DFT results

- Nb4N3 (I4/mmm, No. 139), interstitial H atom, energetically preferred site, H with 6 neighboring Nb: r2SCAN meta-GGA shortest H-Nb interatomic distance 2.11 Å, distance between the H atom and the closest Nb site of the perfect lattice 2.07 Å